{"formula": "4H-ZnS", "case": "neutral sulfur vacancy (site 2 of 2), supercell size: 32 atoms", "xc": "HSE06@PBE", "theoretical maximum gap around the Fermi energy [eV]": 2.364, "theoretical HOMO-LUMO gap [eV]": 2.364, "measured": "undoped ZnS (4H, P63mc): band gap = 3.85 eV"}